* ZnBe4Te5 [I-4m2]: r2SCAN+rVV10 shear modulus 38 GPa, modulus of elasticity in tension 94 GPa
* AsP [P3m1]: r2SCAN+D4 shear modulus 23 GPa, modulus of elasticity in tension 55 GPa
* Ca4NdO5 [I4/m]: r2SCAN shear modulus 80 GPa, modulus of elasticity in tension 198 GPa
* TiO₂ [C2/m]: r2SCAN shear modulus 54 GPa, modulus of elasticity in tension 142 GPa [expt.: TiO2 (rutile, P42/mnm): shear modulus = 111 GPa; TiO2 (tetragonal): Young's modulus = 283 GPa]
* ZnN₂O₂F₄ [C2/m]: r2SCAN+rVV10 shear modulus 22 GPa, modulus of elasticity in tension 58 GPa
* Cs2LiVO4 [Cmc21]: r2SCAN shear modulus 12 GPa, modulus of elasticity in tension 32 GPa
* NiAs-type BaO: r2SCAN shear modulus 30 GPa, modulus of elasticity in tension 79 GPa [expt.: BaO (rock salt, Fm-3m): shear modulus = 36.79 GPa (296 K, adiabatic, Hill average of single-crystal constants, ultrasonic pulse)]
* HfTiMoC₃ [R3̄m]: r2SCAN shear modulus 178 GPa, modulus of elasticity in tension 442 GPa